With r²SCAN-D4//ωB97X-D3(BJ), we obtain for the reaction MnI(CO)(g) + e⁻ → Mn(CO)⁺(g) + I(g) + 2e⁻ (remark: not checked against measurements) a thermochemical threshold at 0 K of 10.18 eV.